Simulation summary

[HSE] PtNb₄ (Fmmm, No. 69): DOS near EF (about ±0.4 eV) = 0.843 states/eV per atom
[DFT-LDA] SnAuAgPd₃ (Pm, No. 6): DOS near EF (about ±0.4 eV) = 0.302 states/eV per atom